With optB86b-vdW, we obtain for a bilayer of MoSSe (Se-Mo-S from the bottom) on WSe2 midway between AbA BaB and AbA CbC stacking (stacking written from the bottom layer up, anion sites capitalized, lattice mismatch fully accommodated by strain) (remark: not checked against measurements; sensitive to the choice of valence shells) an energy relative to AbA BaB stacking of 25.74 meV per unit cell and a distance from the top atomic plane of the lower layer to the bottom atomic plane of the upper layer of 3.356 Å.
Calculations on a bilayer of H-WSTe (Te-W-S from the bottom) on MoSe2 midway between AbA BaB and AbA CbC stacking (stacking written from the bottom layer up, anion sites capitalized, lattice mismatch fully accommodated by strain) with LDA (remark: not checked against measurements) yield an energy relative to AbA BaB stacking of 44.56 meV per unit cell, a distance from the top atomic plane of the lower layer to the bottom atomic plane of the upper layer of 3.434 Å and an out-of-plane potential difference (top minus bottom, in vacuum) of -1193.4 mV.
With LDA, we obtain for a bilayer of MoSSe (S-Mo-Se from the bottom) midway between AbA BaB and AbA CbC stacking (sites labeled bottom to top, uppercase for anions and lowercase for cations) (remark: not checked against measurements) an energy relative to AbA BaB stacking of 29.67 meV per unit cell, a distance from the top atomic plane of the lower layer to the bottom atomic plane of the upper layer of 3.149 Å and an out-of-plane potential difference (top minus bottom, in vacuum) of 1319.2 mV.